DFT results

Crystal	Space group	Case	Method	Remark	Result
inward diffusive transport of N at the mixed Ni–Si termination of NiSi(111)	-	axes b < a < c, the most weakly bound atom of an adsorbed layer of 10.4 N atoms/nm² (8 per cell), with the others left on the surface, from its most stable site up to 2.15 Å deep to that 2.15 to 4.3 Å deep	rev-vdW-DF2	not checked against measurements; a whole plane shifted sideways, so it may depend on the slab's size; metastable, as a structure with a displaced host atom lies lower	overall barrier (without zero-point energy) 1.84 eV; zero-point correction to the barrier -0.03 eV; rate prefactor (300 °C) 7.8e+12 s⁻¹
H2S on the wurtzite ZnO(10-10) facet, hydroxylated with 3.0 terminal and 3.0 bridging OH per nm² and carrying 3.0 H2O per nm²	-	intact molecule, surface coverage 0.75 nm^-2	RPA@PBEsol//r2SCAN+rVV10	not checked against measurements; at best metastable, as a reacted form is lower in r2SCAN+rVV10	adsorption energy (negative if bound) -0.21 eV
an adatom of Cl on free-standing monolayer GeS (puckered)	-	-	HSE06	not checked against measurements	formation energy when neutral (from Cl2 gas) -0.53 eV
SiO2/Si(110)	-	Si dangling bond (backed by three Si, a centre of the Pb family) near the interface, 0.8 Å from interface 2 on the Si side	r2SCAN	one site in one model; the same calculation in HSE06 failed its lab check	effective correlation energy U (charge 0) 0.94 eV
ordered Hf0.5Zr0.5O2	Pc, monoclinic	N_i center, ordered alloy, lowest-energy configuration along the migration path	PBEsol	a rival form or path lies close; not checked against measurements	lowest principal value of the elastic dipole (positive if it expands the crystal) (charge +3, Fermi level at the valence band top) 5.8 eV; middle principal value of the elastic dipole (positive if it expands the crystal) (charge +3, Fermi level at the valence band top) 14.4 eV; highest principal value of the elastic dipole (positive if it expands the crystal) (charge +3, Fermi level at the valence band top) 16.4 eV
elementary step CH2CH(CH2)O* + * → CH2CHCH2* + O* on Mo(321)	-	-	RPBE//rev-vdW-DF2	not checked against measurements	reaction energy (each species adsorbed separately) -1.76 eV
wurtzite GaN alloyed with Sc at 41.7% of the cation sites	-	zero external stress, random alloy modelled by one Ga28Sc20N48 SQS	r2SCAN+rVV10	-	effective coordination number of Ga 4.0; mean bond length of Ga 1.965 Å; effective coordination number of Sc 4.0; mean bond length of Sc 2.078 Å; effective coordination number of N 3.9; mean bond length of N 2.004 Å
gaseous FeO2	-	name: iron dioxide	ωB97M-V//ωB97X-D3(BJ)	the triplet is spin-contaminated, so the true gap may differ much; a ground state's spin is unsure	electronic energy of the triplet relative to the quintet 0.11 eV
WC	P-6m2, hexagonal	Ag diffusion via vacancies, substitutional on the C site, paired with a C vacancy, chemical potentials limited by the elemental phases or spontaneous vacancy formation, competing compounds neglected	PBEsol on r2SCAN geometries	the same calculation in r2SCAN missed its lab check; an upper bound; diffusion in real samples may be far faster	activation energy of diffusion with equilibrium vacancies (W-rich) 4.93 eV; activation energy of diffusion with equilibrium vacancies (C-rich) 5.42 eV
gas-phase reaction Zn(iPr-amd)(C2H5) → ZnH(iPr-amd) + C2H4	-	iPr-amd: N,N'-diisopropylacetamidinate	r2SCAN+rVV10//PBE0-D3(BJ)	not checked against measurements	reaction enthalpy at 298 K 105.6 kJ/mol
F-terminated Si(100)-(2×1), one F per dimer atom	-	etch step (*Si)2(*SiF)Si• + IF5(g) → (*Si)2(*SiF)SiF + IF4(g) (the dangling bond taking F from IF5), 1.18 nm² surface cell	r2SCAN+rVV10	-	length of the new Si-F bond in the product 1.60 Å
substitutional Cu on an Ga site near the amorphous Al2O3/amorphous InGaZnO4 interface	-	1.9 Å into the a-InGaZnO4 from interface 1	r2SCAN	one site in one model; the glass itself may hold the carrier; an unsure charge correction; the same calculation in HSE06 missed its lab check	transition level above valence band of amorphous InGaZnO4 (0/-1) 0.91 eV
alpha-cristobalite SiO2 (101) surface, single silanol coverage 4.9 /nm²	-	reaction O-AlMe(OiPr)* + O3 → O-AlMe(OCMe2-OOOH)* (oxidant's insertion; following O-H* + AlMe2(OiPr) → O-AlMe(OiPr)* + CH4; the grafted Al is bonded to one O and one OH of the surface), 1.63 nm² surface cell	r2SCAN+rVV10	the saddle covers only part of the step	zero-point correction to the activation barrier (from the adsorbed state) -0.15 eV; zero-point correction to the transition-state energy (relative to the separated reactants) -0.13 eV
Pd2Si	P-62m	free-standing 0.45 nm diameter [0001] nanowire, 4 atoms per repeat, as Pd2Si2	r2SCAN	this method missed its lab check on elements' work functions; partly reconstructed from the ideal cut; counted from a Fermi level inside its gap	work function 4.10 eV
gas-phase reaction Y(MeCp)3 → Y(MeCp)2 + MeCp	-	-	PBE0-D3(BJ)	-	shortest Y-C distance to the leaving ligand in the reactant 2.644 Å; longest Y-C distance to the leaving ligand in the reactant 2.710 Å; total Wiberg-Mayer bond order to the leaving ligand 0.98; Bader charge on the leaving ligand in the reactant -0.64 e; electronic dissociation energy to unrelaxed fragments 424 kJ/mol
polar orthorhombic (Pca21) Hf0.5Zr0.5O2 with Al on 6.25% of the cation sites and compensating vacancies on 1.56% of the O sites	-	(111) film at -2% biaxial strain, one quasi-random Hf15Zr15Al2O63 cell, single domain, axis 1 the long one and 3 along the polarization as counted from fluorite	r2SCAN+rVV10	not checked against measurements; the polar phase is strongly distorted	piezoelectric constant d33,f of a clamped film (along its normal) -3.86 pm/V